First-principles data

[DFT (PBEsol)] NbVCS in R3m, #160: density of states within about 0.2 eV of the Fermi level = 0.532 states/eV per atom, mean Fermi velocity = 3.529 10⁵ m/s, shear modulus (Hill average) = 107.0 GPa, Young's modulus (Hill average) = 273.3 GPa, elastic constant C11 = 356.2 GPa, elastic constant C12 = 99.47 GPa